DFT results

Crystal & Space group & Case & Method & Electronic density of states near the Fermi level (within about 0.2 eV) [states/eV per atom] \\
\hline
KTl2Bi & Fm-3m & (110) surface, 11.5 Å film & PBE+D3 & 0.267 \\
Si3C & P3m1 & (11-20) surface, 5.1 Å film & DFT-PBEsol & 0.477 \\